{"compound": "La5RhS4", "space_group": "I4/mmm", "method": "r2SCAN+rVV10", "ħω_p [eV]": 3.37, "root-mean-square Fermi velocity [×10⁵ m/s]": 4.23, "ρ0λ product [×10⁻¹⁶ Ω m²]": 20.5, "minimum plasma frequency [eV]": 2.36, "largest principal value of ωp [eV]": 3.78, "resistivity–mean free path product along the best axis [×10⁻¹⁶ Ω m²]": 16.8}